Computed values

| compound | space group | method | remark | E_mix (ref. PdIn and NiIn, both Pm-3m) [meV per atom] |
|---|---|---|---|---|
| NiPd3In4 | No. 229 | SCAN | doubtful: it includes the strain energy of another functional's geometry | 22.02 |